{"formula": "ruthenium impurity at the Σ5 (210)[001] symmetric tilt boundary in fcc copper", "case": "substitutional at Cu site, 3.5 solute atoms/nm²", "xc": "r²SCAN + Landauer transport", "remark": "this method missed its lab check on pure metals' clean boundaries; what a magnetic solute adds depends strongly on the functional; the functionals differ on the solute's moment; may not be converged", "additional specific resistance due to the solute [fΩ m²]": 0.339, "RA [fΩ m²]": 0.480, "electron reflection coefficient R (mean) [%]": 35.7, "Landauer conductance divided by cross-sectional area [×10¹⁵ S/m²]": 0.7437}
{"formula": "Cu guest atoms at the symmetric (11-21)[1-100] tilt boundary of hcp Ru", "case": "substitutional at Ru site, 4.77 solute atoms/nm²", "xc": "PBEsol + Landauer transport", "remark": "the same calculation in r2SCAN missed its lab check on pure metals' clean boundaries; may not be converged", "additional specific resistance due to the solute [fΩ m²]": 0.179, "RA [fΩ m²]": 0.576, "electron reflection coefficient R (mean) [%]": 47.4, "Landauer conductance divided by cross-sectional area [×10¹⁵ S/m²]": 0.8230}
{"formula": "sulfur at a Σ13 (510)[001] symmetrical tilt grain boundary in body-centered cubic molybdenum", "case": "at interstitial sites, 1.32 atoms nm⁻² of solute", "xc": "LAK + Landauer transport", "remark": "the same calculation in r2SCAN missed its lab check on pure metals' clean boundaries; may not be converged", "additional specific resistance due to the solute [fΩ m²]": 0.056, "RA [fΩ m²]": 0.681, "electron reflection coefficient R (mean) [%]": 44.8, "Landauer conductance divided by cross-sectional area [×10¹⁵ S/m²]": 0.6578}
{"formula": "substitutional Ti on the Ru site at the Σ5(310)[001] symmetric tilt grain boundary of CsCl-type RuAl", "case": "solute coverage of 1.18 nm⁻²", "xc": "PBEsol + Landauer transport", "remark": "the same calculation in r2SCAN missed its lab check on pure metals' clean boundaries; may not be converged", "additional specific resistance due to the solute [fΩ m²]": 0.010, "RA [fΩ m²]": 2.26, "electron reflection coefficient R (mean) [%]": 74.7, "Landauer conductance divided by cross-sectional area [×10¹⁵ S/m²]": 0.3313}
{"formula": "H solutes at the asymmetric Σ75 52.2° (3 -4 0)/(2 -11 10) interface in fcc Rh", "case": "energetically lowest configuration sampled, 3.69 solute atoms per square nanometre", "xc": "r²SCAN + Landauer transport", "remark": "this method missed its lab check on pure metals' clean boundaries", "additional specific resistance due to the solute [fΩ m²]": 0.014, "RA [fΩ m²]": 0.428, "⟨R⟩ for electrons impinging from the (3 -4 0) grain [%]": 50.2, "⟨R⟩ for electrons impinging from the (2 -11 10) grain [%]": 49.6, "Landauer conductance divided by cross-sectional area [×10¹⁵ S/m²]": 1.166}
{"formula": "CsCl-type NiAl Σ3 (111)[1-10] symmetric tilt boundary with Mn replacing Al", "case": "solute coverage of 1.76 nm⁻²", "xc": "PBEsol + Landauer transport", "remark": "the same calculation in r2SCAN missed its lab check on pure metals' clean boundaries; what a magnetic solute adds depends strongly on the functional; may not be converged", "additional specific resistance due to the solute [fΩ m²]": 0.144, "RA [fΩ m²]": 0.823, "electron reflection coefficient R (mean) [%]": 47.2, "Landauer conductance divided by cross-sectional area [×10¹⁵ S/m²]": 0.5728}